Simulation summary

GGA-PBE run on GeSi2C3 [P63mc] finished: cell parameter a = 3.154 Å, c-axis length = 15.48 Å, calculated density = 4.104 g/cm³, average distance from each atom to its closest neighbor = 1.909 Å, average distance between Ge and its 4 nearest neighbours = 1.970 Å
rev-vdW-DF2 run on GeBiSbSe4, sheet, two layers, turned 180°, Se over Bi finished: cell parameter a = 4.039 Å, average distance from each atom to its closest neighbor = 2.807 Å, vertical distance between the top and bottom atoms = 23.91 Å, distance between the centres of the two layers = 13.34 Å
rev-vdW-DF2 run on tungsten diselenide (WSe2), free-standing 2D crystal, two monolayers in the same orientation, selenium above selenium finished: cell parameter a = 3.300 Å, average distance from each atom to its closest neighbor = 2.544 Å, vertical distance between the top and bottom atoms = 10.55 Å, distance between the centres of the two layers = 7.178 Å
PBE+D3(BJ) run on SbGaSe2Te, free-standing 2D crystal, bilayer, 180° twist, Se on top of Se finished: cell parameter a = 3.924 Å, average distance from each atom to its closest neighbor = 2.762 Å, vertical distance between the top and bottom atoms = 16.16 Å, distance between the centres of the two layers = 9.531 Å
PBE+D3(BJ) run on BiSbSe2Te, free-standing 2D crystal finished: cell parameter a = 4.142 Å, average distance from each atom to its closest neighbor = 2.899 Å, vertical distance between the top and bottom atoms = 7.255 Å
GGA-PBE run on ordered NbAs0.25P0.75 [#8] finished: cell parameter a = 11.99 Å, b lattice parameter = 3.360 Å, c-axis length = 6.788 Å, calculated density = 6.832 g/cm³, average distance from each atom to its closest neighbor = 2.551 Å, lattice parameter β (conventional cell) = 106.4 degrees
rev-vdW-DF2 run on Si3H, free-standing 2D crystal, bilayer, 180° twist, H on top of H finished: cell parameter a = 3.848 Å, vertical distance between the top and bottom atoms = 23.73 Å, distance between the centres of the two layers = 13.61 Å
rev-vdW-DF2 run on CoCl2, sheet, two layers, parallel, Cl over Co finished: cell parameter a = 3.475 Å, average distance from each atom to its closest neighbor = 2.415 Å, vertical distance between the top and bottom atoms = 8.453 Å, distance between the centres of the two layers = 5.762 Å
PBE+D3(BJ) run on InAlO3, free-standing 2D crystal, bilayer, 180° twist, O on top of O finished: cell parameter a = 3.119 Å, average distance from each atom to its closest neighbor = 1.980 Å, vertical distance between the top and bottom atoms = 12.82 Å, distance between the centres of the two layers = 7.984 Å
DFT-LDA run on silver gallium oxide (AgGaO2) [#156] finished: cell parameter a = 3.096 Å, c-axis length = 6.116 Å, calculated density = 6.857 g/cm³, average distance from each atom to its closest neighbor = 1.917 Å, average distance between Ag and its 4 nearest neighbours = 2.256 Å
r²SCAN+D3(BJ) run on gallium selenide (GaSe), free-standing 2D crystal, bilayer, one layer rotated by 180°, Se at the hollow site finished: cell parameter a = 3.754 Å, average distance from each atom to its closest neighbor = 2.445 Å, vertical distance between the top and bottom atoms = 12.77 Å, distance between the centres of the two layers = 8.016 Å
GGA-PBEsol run on HfSiC2 [#186] finished: cell parameter a = 3.345 Å, c-axis length = 10.71 Å, calculated density = 7.375 g/cm³, average distance from each atom to its closest neighbor = 1.945 Å, average distance between Hf and its 4 nearest neighbours = 2.112 Å